HSE gives the Cl(Te) defect in sphalerite ZnTe (lowest-energy structure taken separately for each charge) (remark: not checked against measurements) a relaxation volume for q = +1, E_F at the VBM of 3.5 Å³, a relaxation volume in charge state +1 with the Fermi level at the conduction band minimum of 21.0 Å³, a slope of defect formation energy vs. (001) biaxial tensile strain, charge state +1, Fermi level at VBM of -10 meV/%, a minimum ∂E_form/∂ε over orientations, uniaxial tension along [110] with lateral relaxation, charge state +1, Fermi level at E_v of -15 meV/% and a formation energy change per unit tensile strain under [110] uniaxial stress, highest value over orientations, q = +1, E_F at the valence band maximum of 6 meV/%.

LDA + Kubo-Greenwood on PBEsol geometries predicts that antisite disorder in OsAl (Pm-3m) (S = 0.75 on a scale from 0 (random) to 1 (ordered), ferromagnetic start, static atoms, directional average, majority and minority spin currents in parallel) (remark: not checked against measurements; spin mixing could raise it; spin-orbit coupling, which is left out, would probably raise it; relaxed without spin) has a residual resistivity ρ_0 of 143 uOhm cm.

rev-vdW-DF2 gives the cross-layer Te_SV_S complex in suspended monolayer 2H-MoS2 (remark: not checked against measurements) a pairing energy (isolated defects minus complex) for neutral pair from neutral constituents of -0.16 eV.

HSE gives the Cu(i)–N(O) complex in sapphire (Al2O3) (charge +1, spin 1/2, about C1 symmetry, nucleus: O with 4 Al at 1.89 to 2.06 Å and 1 Cu at 2.03 Å, 2.03 Å from the atom with the most spin) a l = 1 component of the spin population in the atom's PAW sphere of 0.033 electrons.

PBE0-D3(BJ) on r²SCAN+rVV10 geometries gives the reaction S-S + HCl → S-Cl + H-S of one molecule with one S-S bond in amorphous GeS2 (at one 2.06 Å bond picked as typical, with the attacked S bonded to 1 S and 1 Ge, and the leaving S to 1 S and 1 Ge at an angle of 95° to the bond) (remark: a learned potential made the glass) a calculated Γ-point band gap of the cell before the molecule is introduced of 3.00 eV, a calculated zone-center band gap of the supercell with the intact molecule next to the reaction site of 3.04 eV and a calculated Γ–Γ gap of the periodic cell in the product configuration of 3.11 eV.

LAK on r²SCAN geometries gives an O atom (bonded to 3 In and 1 Zn; 3.94 Å from the defect) at interstitial H (charge +1; as a hydroxyl; nearest metals Zn at 2.3 Å, Zn at 2.5 Å, Zn at 2.5 Å, Zn at 2.5 Å and In at 2.6 Å) in amorphous indium zinc oxide with an atomic In:Zn ratio of 1:3 (remark: such values missed their lab check; a learned potential made the glass) a ¹⁷O quadrupole coupling constant (C_Q) of -1.91 MHz.

PBEsol ΔSCF on r²SCAN+rVV10 geometries gives a surface W atom (bonded to O and 10 W, and to C of the adsorbate; 1.1 Å below the adsorbate-free surface's top heavy atom) beside reacted HCOOH (split into CH2O (on W) and O (on W)) on W(110) with one threefold-site O atom per two top-layer W atoms (2×1 periodicity) (coverage = 0.88/nm2) (remark: its lab check passed, but had no case like this; other products may be lower) a binding energy of the W 4f7/2 photoemission line (zero at the Fermi level, calibrated using one measured line) of 31.30 eV and a ΔE_B(W 4f7/2) relative to the substrate line of -0.09 eV.

RPBE//rev-vdW-DF2 gives the reaction NH3* → NH2* + H* on Al/Cu-terminated η2-CuAl(001) (axes b < c < a) an E_a from the adsorbed reactant of 1.06 eV and a transition-state energy referenced to the vapour-phase reactant of 0.31 eV.

r²SCAN on HSE06 geometries gives interstitial C in β-Ga2O3 (C2/m) (charge +1, spin 1/2, about C1 symmetry, nucleus: Ga with 6 O at 1.92 to 2.07 Å, 2.68 Å from the atom with the most spin) (remark: this charge is never the stable one; the isotropic part lacks core polarization; in a test radical the isotropic part was over 25% off the all-electron value) an A_iso(⁶⁹Ga) of 223 MHz and a dipolar hyperfine coupling T(⁶⁹Ga) (A∥ = A_iso + 2T) of 5.77 MHz.

GGA-PBEsol predicts that an α-PbO2-type (TiO2)_16 cell with Sc occupying 1 and V occupying 1 of the Ti positions (lowest-energy configuration found, zero stress) (remark: the same calculation in r2SCAN+rVV10 missed its lab check; these methods wrongly put other TiO2 phases below rutile; the α-PbO2-type cell's phonons weren't tested) has a ΔE vs. rutile of -24.6 meV per formula unit.

GGA-PBEsol predicts that Si diffusion along the Σ3 (112)[1-10] symmetric tilt grain boundary in fcc Ir (remark: the same calculation in r2SCAN missed its lab check) has a substitutional Si energy relative to the most stable Si site there of 0.00 eV, a ΔE(Si_Ir–V_Ir) vs. the lowest-energy Si configuration there of 1.60 eV and an energy penalty for Si as an interstitial or interstitialcy relative to its most stable state there of 0.86 eV.

r²SCAN+rVV10 predicts that a 6-atom Ta cluster on the β-Si3N4(10-10) surface terminated by 4.5 NH2 and 4.5 NH per nm² (most favorable lying-down configuration) (remark: the flat form isn't level) has a shortest Ta-Ta internuclear distance in the cluster of 2.34 Å, a shortest interatomic distance to H in the surface of 1.99 Å, a sum of the Bader charges of the cluster atoms of 0.55 e, a net spin magnetization of the cluster by Hirshfeld partitioning of 1.8 μB and a metal–support adhesion energy of the whole cluster, with the free cluster held in its adsorbed shape (positive if bound) of 4.59 eV.

PBEsol ΔSCF on r²SCAN+rVV10 geometries predicts that a C atom (bonded to H and 2 C, and to 2 Mo of the surface; C-C 1.52 Å, C-surface Mo 2.36 to 2.41 Å) of intact adsorbed CoCp2 on bare Mo(110) (coverage 0.89 per nm²) (remark: its lab check passed, but had no case like this; partly dissociated, with a bond stretched by over 18%) has a binding energy of the C 1s photoemission line (zero at the Fermi level, calibrated using one measured line) of 284.59 eV.

r²SCAN predicts that a Ga atom (bonded to 4 O; 3.36 Å from the defect) at interstitial H (charge -1; as H on metal; nearest metals Ga at 1.5 Å, Ga at 2.5 Å, Ga at 3.0 Å, Ga at 3.1 Å and Ga at 3.3 Å) in amorphous indium gallium oxide with an atomic In:Ga ratio of 1:2 (remark: such values missed their lab check; a learned potential made the glass; usually not the lowest form at this charge; the sign means little, as η is near 1) has a quadrupole interaction constant C_Q of the ⁷¹Ga nucleus of -12.1 MHz and an EFG asymmetry parameter η of 0.92.

r²SCAN+rVV10 on rev-vdW-DF2 geometries predicts that an ordered monolayer of the carboxylic acid C12H24O2 (R-COOH → RCOO* + H*, R = undecyl, H* on a surface anion) on clean wz-ZnO(10-10) surface (areal density 2.98 nm⁻², 1-molecule supercell) (remark: not checked against measurements) has a grafting energy per molecule from the vapour onto the ungrafted surface (favourable when negative) of -3.34 eV.

rev-vdW-DF2 with HSE06 band edges predicts that the Nb(Li) defect in ferroelectric LiTaO3 (R3c) (atoms exchanged with reservoirs of the pure elements) (remark: an unsure finite-size correction; not checked against measurements) has a defect formation energy E^f for a mid-gap Fermi level of -2.14 eV and a favoured charge state with the Fermi energy at the middle of the band gap of 4 e.